Computed values

With HSE06 ΔSCF on r2SCAN geometries, we obtain for indium-site silver in ZB indium phosphide (charge -2, atom: In with 4 P at 2.52 to 2.58 Å, 4.1 Å from the defect) (remark: such values missed their lab check, which had only other elements; one k-point can split like atoms by about 0.3 eV) a ΔEB(In 3d) relative to the perfect crystal of -0.61 eV.

With rev-vdW-DF2, we obtain for O2 adsorbed on Si-terminated tetragonal WSi2(112) precovered with 12.9 O per nm² (1.24 nm² cell) (remark: the surface itself rearranges; the layer rearranges into a higher form than its reference, and a lower one may exist; it may split as it lands; may include a further rebuilding of the surface) a Bader charge on the adsorbate (net) of -1.64 e, an adsorbate-induced work function change of 0.20 eV and an ω_max of the adsorbate (harmonic) of 823 cm-1.

With ωB97M-V//r2SCAN+rVV10, we obtain for the reaction SiCl2(g) + CH3* → CH2(SiHCl2)* (insertion in a surface bond) at a surface Si atom on 3C-SiC(001)-2×1 with the rest of the surface covered by H (Si-H at a neighbouring site, 1.52 nm² periodic surface cell) (remark: not checked against measurements) an adsorption energy prior to reaction, negative for binding of -0.43 eV and a reaction energy from separated reactants to product of -1.79 eV.

Calculations on a Sn adatom on Pt(111) with DFT-PBEsol (remark: the same calculation in r2SCAN+rVV10 missed its lab check on metal adatoms) yield an atomic adsorption energy with respect to the isolated atom (negative means binding) of -5.407 eV.

With ωB97M-V/SMD//B3LYP-D4, we obtain for the aqueous cleavage of the Si-As bond of SiF3-AsH2 (a cluster model of arsenic-doped silicon) by HF (associative pathway, 3 additional explicit waters, etchant concentration 1 mol/L) (remark: this method missed its lab check; in ωB97M-V/SMD it lies below a neighboring minimum, so is no barrier from that side) a ΔG_TS1 referenced to the separate reactants (Si–F bond making and H transfer, T = 25 °C) of 33.9 kJ/mol.

Calculations on the Mn-Mn pair (Mn on Rh's site) in rhodium [Fm-3m] (108 sites, pair separation 3.78 Å, site-to-site distance 3.81 Å, 4 host atoms adjacent to both, ferromagnetic (parallel) spins) with DFT-r2SCAN (remark: not checked against measurements; this functional magnetizes the host in some of these cells, perhaps spuriously) yield an energy of another magnetic state above this one, with antiparallel moments of 0.018 eV.

Calculations on an In atom (bonded to 6 O; 3.49 Å from the defect) at interstitial H (charge +1; as a hydroxyl; nearest metals Zn at 2.2 Å, Zn at 2.5 Å, In at 2.7 Å, In at 2.8 Å and Zn at 2.8 Å) in amorphous indium-zinc oxide (1:3 In:Zn) with LAK on r2SCAN geometries (remark: such values missed their lab check, which had only other elements; a learned potential made the glass; the sign means little, as η is near 1) yield a quadrupole coupling constant C_Q of ¹¹⁵In of -200 MHz.

Calculations on an O atom (bonded to 4 Ga at 1.89 to 2.17 Å) in amorphous indium-gallium oxide (1:1 In:Ga) (pristine structure from quench run 5) with r2SCAN with semicore states (remark: such values missed their lab check; a learned potential made the glass) yield a ¹⁷O NMR quadrupolar coupling parameter C_Q of 3.05 MHz.

With rev-vdW-DF2, we obtain for one C-for-Al substitution 2.9 Å deep in NiAl(100) with Al termination (remark: this method missed its lab check on pure metals; the clean slab may be magnetic; metastable, as a structure with a displaced host atom lies lower) a ΔE_sub for C replacing Al, with μ(C) = E(CH4, gas) − 2 E(H2, gas) and μ(Al) = E(solid Al) per atom of 4.76 eV.

With r2SCAN+rVV10, we obtain for the band of the Si-O stretch of O bonded to Hf and Si (the lower in wavenumber of 2 such; one mode per cell) at the reacting site after the step (O)2Hf(NEtMe)2* + H2O → (O)2Hf(NEtMe)(OH)* + HNEtMe (earlier: Hf(NEtMe)4 binds at O-H and loses NEtMe as HNEtMe, then the grafted group loses NEtMe as HNEtMe to another O-H) on a-SiO2 surface at a coverage of 4.1 OH/nm² (supercell cross-section 1.5 nm²) (remark: not checked against measurements; one small patch, and a learned potential made the glass; the product may have lower forms) an out-of-plane IR intensity per cell of 12 km/mol.

Calculations on the protonolysis reaction Pt(NH2)Cl(CO)2(g) + NH3(g) → Pt(NH2)2(CO)2(g) + HCl(g) with PBE0-D3(BJ)//ωB97X-D3(BJ) (remark: the same calculation in ωB97M-V missed its lab check on transition metals' reaction enthalpies) yield a ΔH_rxn at 298 K of 91.3 kJ/mol.

With r2SCAN+rVV10, we obtain for XeF2 adsorbed on bare monoclinic HfO2(001) (coverage 0.95 per nm², intact) (remark: the surface is metastable, as it has a lower form; at best metastable, as a reacted form is lower in r2SCAN+rVV10) a deformation energy of the substrate of 0.22 eV, an energy cost of distorting the adsorbate from its free geometry to its adsorbed geometry of 0.12 eV, an adsorbate-surface interaction energy relative to the deformed fragments of -1.28 eV, a nonlocal dispersion contribution to the adsorption energy of -0.23 eV, a ΔZPE of adsorption of 0.02 eV and an ω_max of the adsorbate (harmonic) of 544 cm-1.